First-principles data

IrNi8Sc3 (No. 160)
functional: DFT-r2SCAN
plasma frequency ωp: 2.30 eV
√⟨v_F²⟩: 1.74 ×10⁵ m/s
ρ·λ: 19.4 ×10⁻¹⁶ Ω m²
ħω_p,min: 2.18 eV
largest principal plasma frequency: 2.35 eV
ρλ product along the best axis: 18.8 ×10⁻¹⁶ Ω m²

Pt2Ba6P (No. 12)
functional: r2SCAN+rVV10
plasma frequency ωp: 1.57 eV
√⟨v_F²⟩: 3.22 ×10⁵ m/s
ρ·λ: 66.6 ×10⁻¹⁶ Ω m²
ħω_p,min: 1.34 eV
largest principal plasma frequency: 1.69 eV
ρλ product along the best axis: 59.4 ×10⁻¹⁶ Ω m²

CuIrHf2 (No. 225)
functional: DFT-r2SCAN
plasma frequency ωp: 4.44 eV
√⟨v_F²⟩: 4.37 ×10⁵ m/s
ρ·λ: 11.7 ×10⁻¹⁶ Ω m²

La2Te5 (No. 63)
functional: r2SCAN+rVV10
plasma frequency ωp: 5.36 eV
√⟨v_F²⟩: 14.2 ×10⁵ m/s
ρ·λ: 24.6 ×10⁻¹⁶ Ω m²
ħω_p,min: 0.15 eV
largest principal plasma frequency: 6.60 eV
ρλ product along the best axis: 16.3 ×10⁻¹⁶ Ω m²

PtZr2Ge2 (No. 127)
functional: DFT-r2SCAN
plasma frequency ωp: 2.43 eV
√⟨v_F²⟩: 2.41 ×10⁵ m/s
ρ·λ: 25.1 ×10⁻¹⁶ Ω m²
ħω_p,min: 2.34 eV
largest principal plasma frequency: 2.59 eV
ρλ product along the best axis: 21.3 ×10⁻¹⁶ Ω m²

Zn4PdCa5 (No. 123)
functional: DFT-r2SCAN
plasma frequency ωp: 5.17 eV
√⟨v_F²⟩: 6.82 ×10⁵ m/s
ρ·λ: 13.6 ×10⁻¹⁶ Ω m²
ħω_p,min: 4.61 eV
largest principal plasma frequency: 5.43 eV
ρλ product along the best axis: 12.7 ×10⁻¹⁶ Ω m²

PdRu3Hf4 (No. 47)
functional: DFT-r2SCAN
plasma frequency ωp: 4.62 eV
√⟨v_F²⟩: 4.76 ×10⁵ m/s
ρ·λ: 11.9 ×10⁻¹⁶ Ω m²
ħω_p,min: 4.41 eV
largest principal plasma frequency: 4.98 eV
ρλ product along the best axis: 10.4 ×10⁻¹⁶ Ω m²

V2RuGe (P21/m)
functional: DFT-r2SCAN
plasma frequency ωp: 3.33 eV
√⟨v_F²⟩: 2.90 ×10⁵ m/s
ρ·λ: 14.1 ×10⁻¹⁶ Ω m²
ħω_p,min: 2.05 eV
largest principal plasma frequency: 4.51 eV
ρλ product along the best axis: 8.02 ×10⁻¹⁶ Ω m²